AlTaNb (P6<sub>3</sub>/mmc) / r2SCAN / electronic density of states near the Fermi level (within about 0.4 eV): 0.661 states/eV per atom
InNiCoSb (Pmn2<sub>1</sub>) / HSE06 / electronic density of states near the Fermi level (within about 0.4 eV): 0.407 states/eV per atom
GaAlTa<sub>2</sub>Nb<sub>2</sub> (P-6m2), superlattice with 1/1 periodicity / r2SCAN / electronic density of states near the Fermi level (within about 0.4 eV): 0.675 states/eV per atom
TiNi5 (Cmmm) / HSE06 / electronic density of states near the Fermi level (within about 0.4 eV): 0.582 states/eV per atom